DFT results

When a Sn atom (in C8H25N4Sn; bonded to 4 N, and to 2 O of the surface) of reacted Sn(NMe2)4 (turned into C8H25N4Sn (with H from the slab, on Hf and O)) on (-111) face of monoclinic-phase HfO<sub>2</sub> hydroxylated to 2.3 terminal and 2.3 bridging OH nm⁻² with 2.3 coadsorbed H<sub>2</sub>O nm⁻² (0.76 nm⁻² coverage) is calculated with HSE06 ΔSCF on r2SCAN+rVV10 geometries (remark: not checked against measurements; other products may be lower), the Sn 3d5/2 core-level shift vs. Sn bonded to 4 N in gas-phase tetrakis(dimethylamido)tin is -0.16 eV.